| Compound | Case | Method | Remark | sum of the infrared intensities of their stretching vibrations before the step, for light polarized along the surface normal [km/mol] |
|---|---|---|---|---|
| (2×1)-reconstructed Si(100) surface with each dimer atom capped by a single H | those unreacted Si-H bonds that were held in place (7 per cell) around the step Si-H* + Hf(NEtMe)4 → Si-NEtMe* + HfH(NEtMe)3, slab model with a cell area of 1.2 nm² | finite-field PBEsol | not checked against measurements; each bond is taken as a local mode | 95 |